First-principles data

a-InGaZnO4 (cooling rate 3 K/ps), O atom (bonded to 2 In, 1 Ga and 1 Zn; 2.70 Å from the defect) at an O vacancy holding two H (charge 0; as two H on metals; the missing O was bonded to 1 In, 1 Ga and 1 Zn; nearest metals Zn at 2.1 Å, In at 2.1 Å, Zn at 2.7 Å, Ga at 3.0 Å and Ga at 3.1 Å) | LAK on r2SCAN geometries (remark: such values missed their lab check; a learned potential made the glass) | C_Q(¹⁷O): 4.40 MHz